Calculated properties

With EV93, we obtain for the (112̄0) surface of TaNb₂VN₄ (P6̄m2, no. 187) (7.2 Å slab) (remark: doubtful) a work function Φ of 3.56 eV.
With PBEsol, we obtain for a neutral Cr vacancy (8-fold site) in Cr8Ru (I4/mmm) (27-atom cell, Ru-rich) a defect formation enthalpy ΔH_f of 2.67 eV.
Calculations on In₃Se₄ (R3̄m, no. 166) with HSEsol yield a density of states N(E) averaged over approximately E_F ± 0.4 eV of 0.151 states/eV per atom.
With HSE06, we obtain for a neutral phosphorus vacancy (site 4 of 5) in Ga₃Al₅P₅As₃ (Cm, no. 8) (32-atom supercell) (remark: doubtful) a calculated largest E_g near the Fermi energy of 0.636 eV, a total spin moment m_s of the cell of 0.500 μB and a maximum atom-resolved spin moment of 0.051 μB.
With HSE06+D3(BJ), we obtain for a neutral tellurium vacancy in Cu₂Te (copper(I) telluride) (C2/m, no. 12) (supercell of 24 atoms, under tellurium-rich conditions) (remark: doubtful: it includes the strain energy of another functional's geometry) a defect formation enthalpy ΔH_f of 2.71 eV.
With TASK, we obtain for a 2D form of InGa₂Te₂Se (Cm, no. 8) (layer count 2) a m_e* of 0.42 m₀.
With PBEsol, we obtain for a carbon-on-nitrogen substitution in GaAl₃N₄ (I4̄2m, no. 121) (1 out of 20) a total spin moment m_s of the cell of 1 μB and a maximum atom-resolved spin moment of 0.374 μB.
With HSE06, we obtain for Au₄GeBi₂ (P2₁/m, no. 11) (remark: doubtful: it includes the strain energy of another functional's geometry) an enthalpy of formation of 0.07 eV atom⁻¹.
With LDA, we obtain for a copper-on-germanium substitution in zinc metagermanate ilmenite (1 out of 8) a total spin moment m_s of the cell of 1 μB and a maximum atom-resolved spin moment of 0.468 μB.
With EAM (force field), we obtain for Fe₅CoPdPt₃ (Pmm2, no. 25) a modulus of rigidity (Hill average) of 49.05 GPa, a Hill-averaged Young's modulus of 135.2 GPa, a maximum phonon frequency at Γ (simulation cell) of 261.7 cm-1, an enthalpy of mixing ΔH_mix from the Pmmm end members Fe₅CoPt₄ and Fe₅CoPd₄ of 5.085 meV per atom, an isotropic Poisson ratio (VRH) of 0.378 and an aggregate compressional wave velocity V_P of 4.284 km/s.
With PBEsol, we obtain for the (10-10) surface of La3MnGa3Ge2 (P-62m) (6.2 Å film) (remark: not the ground state) a work function Φ of 2.98 eV.
Calculations on the (110) surface of Mg2Y3Ag (P4/mmm) (5.2 Å film) with BEEF-vdW (remark: doubtful) yield a density of states N(E) averaged over approximately E_F ± 0.2 eV of 1.456 states/eV per atom.